Simulation summary

amorphous In-Ga-Zn oxide (In:Ga:Zn = 2:1:3), O atom (bonded to 1 In, 1 Ga and 2 Zn; 2.65 Å from the defect) at an O vacancy holding one H (charge -1; as H on metal; the missing O was bonded to 1 In, 2 Ga and 1 Zn; nearest metals Ga at 1.3 Å, In at 1.7 Å, Zn at 2.7 Å, Ga at 3.1 Å and Zn at 3.3 Å) by r2SCAN meta-GGA (remark: not checked against measurements; a learned potential made the glass; metals trap two of the electrons, and in HSE06 such forms are almost never as stable as charge +1; without the cell's charged background, about 0.2 eV higher per unit of positive charge; with the core hole its sign may differ) -> initial-state O 1s core-level binding energy shift relative to the O average in the defect-free film 0.06 eV, O 1s BE shift (initial state only, same atom, defective minus pristine) -0.24 eV
amorphous In-Zn oxide (In:Zn = 1:2), O atom (bonded to 4 Zn; 2.65 Å from the defect) at an O vacancy holding one H (charge -1; as H on metal; the missing O was bonded to 1 In and 3 Zn; nearest metals In at 1.9 Å, Zn at 1.9 Å, Zn at 2.3 Å, Zn at 2.4 Å and Zn at 3.6 Å) by r2SCAN meta-GGA (remark: not checked against measurements; a learned potential made the glass; it may ionize in a larger cell; metals trap two of the electrons, and in HSE06 such forms are almost never as stable as charge +1; without the cell's charged background, about 0.2 eV higher per unit of positive charge; with the core hole its sign may differ) -> initial-state O 1s core-level binding energy shift relative to the O average in the defect-free film 0.33 eV, O 1s BE shift (initial state only, same atom, defective minus pristine) -0.10 eV
amorphous-phase Ga2O3, O atom (bonded to 3 Ga; 3.18 Å from the defect) at interstitial H (charge -1; as H on metal; nearest metals Ga at 1.6 Å, Ga at 2.2 Å, Ga at 2.5 Å, Ga at 2.6 Å and Ga at 3.2 Å) by r2SCAN meta-GGA (remark: not checked against measurements; a learned potential made the glass; usually not the lowest form at this charge; includes a lasting rearrangement of the glass; without the cell's charged background, about 0.2 eV higher per unit of positive charge; with the core hole its sign may differ) -> initial-state O 1s core-level binding energy shift relative to the O average in the defect-free film 0.13 eV, O 1s BE shift (initial state only, same atom, defective minus pristine) -0.06 eV
amorphous InGaZnO4 generated with a cooling rate of 270 K/ps, O atom (bonded to 2 In and 1 Ga; 3.85 Å from the defect) at interstitial H (charge -1; as H on metal; nearest metals Zn at 1.7 Å, In at 1.8 Å, Ga at 3.0 Å, Zn at 3.0 Å and Ga at 3.5 Å) by r2SCAN meta-GGA (remark: not checked against measurements; a learned potential made the glass; usually not the lowest form at this charge; without the cell's charged background, about 0.2 eV higher per unit of positive charge; with the core hole its sign may differ) -> initial-state O 1s core-level binding energy shift relative to the O average in the defect-free film -0.73 eV, O 1s BE shift (initial state only, same atom, defective minus pristine) -0.04 eV
amorphous multicomponent oxide with In, Ga and Zn cations in a mole ratio of 4:2:3, O atom (bonded to 1 In and 2 Ga; to 1 In, 2 Ga and 1 Zn without the defect; 3.47 Å from the defect) at interstitial H (charge -1; as H on metal; nearest metals In at 1.8 Å, In at 2.0 Å, Ga at 2.8 Å, Zn at 3.3 Å and Zn at 3.4 Å) by r2SCAN meta-GGA (remark: not checked against measurements; a learned potential made the glass; usually not the lowest form at this charge; includes a lasting rearrangement of the glass; without the cell's charged background, about 0.2 eV higher per unit of positive charge; with the core hole its sign may differ) -> initial-state O 1s core-level binding energy shift relative to the O average in the defect-free film -0.06 eV, O 1s BE shift (initial state only, same atom, defective minus pristine) -0.07 eV
amorphous multicomponent oxide with In, Ga and Zn cations in a mole ratio of 2:1:2, O atom (bonded to 2 In, 1 Ga and 1 Zn; 3.03 Å from the defect) at interstitial H (charge -1; as H on metal; nearest metals Ga at 1.7 Å, Ga at 1.8 Å, In at 2.7 Å, Zn at 3.0 Å and Ga at 3.3 Å) by r2SCAN meta-GGA (remark: not checked against measurements; a learned potential made the glass; usually not the lowest form at this charge; without the cell's charged background, about 0.2 eV higher per unit of positive charge; with the core hole its sign may differ) -> initial-state O 1s core-level binding energy shift relative to the O average in the defect-free film 0.33 eV, O 1s BE shift (initial state only, same atom, defective minus pristine) -0.04 eV
amorphous multicomponent oxide with In, Ga and Zn cations in a mole ratio of 1:2:1, O atom (bonded to 2 In and 1 Ga; 3.71 Å from the defect) at interstitial H (charge +1; as a hydroxyl; nearest metals In at 2.7 Å, Ga at 2.9 Å, In at 2.9 Å, Ga at 3.2 Å and Ga at 3.3 Å) by r2SCAN meta-GGA (remark: not checked against measurements; a learned potential made the glass; includes a lasting rearrangement of the glass; without the cell's charged background, about 0.2 eV higher per unit of positive charge; with the core hole its sign may differ) -> initial-state O 1s core-level binding energy shift relative to the O average in the defect-free film 0.23 eV, O 1s BE shift (initial state only, same atom, defective minus pristine) 0.05 eV
amorphous oxide of In and Ga in the atomic ratio 3:1, O atom (bonded to 4 In; 3.58 Å from the defect) at interstitial H (charge +1; as a hydroxyl; nearest metals In at 2.4 Å, Ga at 2.6 Å, In at 2.7 Å, In at 2.9 Å and Ga at 3.2 Å) by r2SCAN meta-GGA (remark: not checked against measurements; a learned potential made the glass; without the cell's charged background, about 0.2 eV higher per unit of positive charge; with the core hole its sign may differ) -> initial-state O 1s core-level binding energy shift relative to the O average in the defect-free film 0.00 eV, O 1s BE shift (initial state only, same atom, defective minus pristine) 0.05 eV
amorphous oxide of Ga and Zn in the atomic ratio 1:1, O atom (bonded to 2 Ga and 1 Zn; 3.01 Å from the defect) at interstitial H (charge -1; as H on metal; nearest metals Zn at 1.7 Å, Zn at 1.8 Å, Ga at 2.5 Å, Zn at 3.1 Å and Ga at 3.3 Å) by r2SCAN meta-GGA (remark: not checked against measurements; a learned potential made the glass; usually not the lowest form at this charge; without the cell's charged background, about 0.2 eV higher per unit of positive charge; with the core hole its sign may differ) -> initial-state O 1s core-level binding energy shift relative to the O average in the defect-free film 0.08 eV, O 1s BE shift (initial state only, same atom, defective minus pristine) -0.07 eV
amorphous oxide of In and Ga in the atomic ratio 1:2, O atom (bonded to 2 In and 2 Ga; 2.72 Å from the defect) at an O vacancy (charge +2; the missing O was bonded to 2 In and 2 Ga; nearest metals In at 2.1 Å, Ga at 2.4 Å, Ga at 2.5 Å, In at 2.5 Å and Ga at 3.6 Å) by r2SCAN meta-GGA (remark: not checked against measurements; a learned potential made the glass; without the cell's charged background, about 0.2 eV higher per unit of positive charge; with the core hole its sign may differ) -> initial-state O 1s core-level binding energy shift relative to the O average in the defect-free film -0.21 eV, O 1s BE shift (initial state only, same atom, defective minus pristine) 0.24 eV
amorphous multicomponent oxide with In, Ga and Zn cations in a mole ratio of 1:1:4, O atom (bonded to 1 In and 3 Zn; 3.22 Å from the defect) at an O vacancy (charge +2; the missing O was bonded to 1 In and 3 Zn; nearest metals In at 1.6 Å, Zn at 2.5 Å, Zn at 2.5 Å, Zn at 2.7 Å and Ga at 3.0 Å) by r2SCAN meta-GGA (remark: not checked against measurements; a learned potential made the glass; without the cell's charged background, about 0.2 eV higher per unit of positive charge; with the core hole its sign may differ) -> initial-state O 1s core-level binding energy shift relative to the O average in the defect-free film 0.12 eV, O 1s BE shift (initial state only, same atom, defective minus pristine) 0.07 eV
amorphous multicomponent oxide with In, Ga and Zn cations in a mole ratio of 1:3:6, O atom (bonded to 1 Ga and 2 Zn; 3.81 Å from the defect) at an O vacancy holding one H (charge +1; as H on metal; the missing O was bonded to 1 In, 1 Ga and 2 Zn; nearest metals Ga at 1.9 Å, Zn at 2.0 Å, Zn at 2.4 Å, In at 2.8 Å and Zn at 3.6 Å) by r2SCAN meta-GGA (remark: not checked against measurements; a learned potential made the glass; without the cell's charged background, about 0.2 eV higher per unit of positive charge; with the core hole its sign may differ) -> initial-state O 1s core-level binding energy shift relative to the O average in the defect-free film 0.37 eV, O 1s BE shift (initial state only, same atom, defective minus pristine) 0.03 eV
amorphous multicomponent oxide with In, Ga and Zn cations in a mole ratio of 10:1:1, O atom (bonded to 4 In; 1.83 Å from the defect) at interstitial H (charge +1; as a hydroxyl; nearest metals In at 2.6 Å, In at 2.6 Å, In at 3.0 Å, In at 3.1 Å and In at 3.2 Å) by r2SCAN meta-GGA (remark: not checked against measurements; a learned potential made the glass; includes a lasting rearrangement of the glass; without the cell's charged background, about 0.2 eV higher per unit of positive charge; with the core hole its sign may differ) -> initial-state O 1s core-level binding energy shift relative to the O average in the defect-free film 0.04 eV, O 1s BE shift (initial state only, same atom, defective minus pristine) -0.10 eV
amorphous multicomponent oxide with In, Ga and Zn cations in a mole ratio of 3:1:1, O atom (bonded to 3 In and 1 Ga; 3.31 Å from the defect) at interstitial H (charge -1; as H on metal; nearest metals Ga at 1.6 Å, Ga at 2.1 Å, Ga at 3.1 Å, In at 3.2 Å and In at 3.2 Å) by r2SCAN meta-GGA (remark: not checked against measurements; a learned potential made the glass; usually not the lowest form at this charge; without the cell's charged background, about 0.2 eV higher per unit of positive charge; with the core hole its sign may differ) -> initial-state O 1s core-level binding energy shift relative to the O average in the defect-free film -0.10 eV, O 1s BE shift (initial state only, same atom, defective minus pristine) -0.13 eV
amorphous multicomponent oxide with In, Ga and Zn cations in a mole ratio of 1:3:2, O atom (bonded to 4 Zn; 3.91 Å from the defect) at interstitial H (charge +1; as a hydroxyl; nearest metals Ga at 2.4 Å, Zn at 2.5 Å, Ga at 2.9 Å, In at 3.0 Å and In at 3.0 Å) by r2SCAN meta-GGA (remark: not checked against measurements; a learned potential made the glass; without the cell's charged background, about 0.2 eV higher per unit of positive charge; with the core hole its sign may differ) -> initial-state O 1s core-level binding energy shift relative to the O average in the defect-free film -0.03 eV, O 1s BE shift (initial state only, same atom, defective minus pristine) 0.23 eV
amorphous In-Zn oxide (In:Zn = 1:5), O atom (bonded to 1 In and 3 Zn; 2.87 Å from the defect) at an O vacancy holding one H (charge -1; as H on metal; the missing O was bonded to 4 Zn; nearest metals Zn at 1.8 Å, Zn at 1.9 Å, Zn at 2.4 Å, Zn at 2.6 Å and Zn at 3.2 Å) by r2SCAN meta-GGA (remark: not checked against measurements; a learned potential made the glass; it may ionize in a larger cell; metals trap two of the electrons, and in HSE06 such forms are almost never as stable as charge +1; without the cell's charged background, about 0.2 eV higher per unit of positive charge; with the core hole its sign may differ) -> initial-state O 1s core-level binding energy shift relative to the O average in the defect-free film 0.76 eV, O 1s BE shift (initial state only, same atom, defective minus pristine) 0.12 eV